Computed values

Within r2SCAN, CdZnB₂O₅ (Pc) is found to have a net magnetization of 0.00 Bohr magnetons per atom.

HfNi₄Au (F-43m) was studied in r2SCAN, where its net magnetization equals 0.00 Bohr magnetons per atom.

Within PBE, trirutile CoTa₂O₆ is found to have an enthalpy of formation of -2.36 eV atom⁻¹.

Within r2SCAN, BaMg(BF₄)F₃ (R-3) is found to have a D_calc of 3.70 g/cm^3, a decomposition energy ΔE_d (compound minus competing phases) of 7 meV/atom and a cohesive energy per atom of 5.31 eV atom⁻¹.